At the PET-OMat-S+D3(BJ) (machine-learned potential) level, InSbY3Al3N8 in Pm shows a θ$_D$ from elastic constants of 428.9 K. At the PET-OMAD-S (machine-learned potential) level, orthorhombic SnSi$_3$ in Fmm2 shows a θ$_D$ from elastic constants of 336.4 K. At the PET-OMAD-S (machine-learned potential) level, L12 Pd$_3$Pt shows a θ$_D$ from elastic constants of 257.0 K. At the r2SCAN meta-GGA level, monoclinic ScInAlBP$_4$ in Cm shows a θ$_D$ from elastic constants of 432.2 K. At the rigid-ion Morse (force field) level, SnGeSi4O12 in C2 shows a θ$_D$ from elastic constants of 353.2 K. At the MACE-MPA-0 (machine-learned potential) level, orthorhombic Ni$_2$Pt$_4$Si$_3$ in Amm2 shows a θ$_D$ from elastic constants of 232.7 K. According to PET-OMAD-S+D3(BJ) (machine-learned potential), monoclinic InGaAlN$_3$ in P2$_1$ has a θ$_D$ from elastic constants of 557.2 K. According to DFT (PBEsol), monoclinic In$_2$Ga$_3$As$_3$N$_2$ in C2 (remark: doubtful) has a θ$_D$ from elastic constants of 339.7 K.